Simulation summary

PtSr2H4 [I4/mmm, #139] | DFT-HSE06 | lattice constant a: 3.842 Å | cell length c: 14.04 Å | D_calc: 6.000 g/cm^3 | mean NN distance: 2.093 Å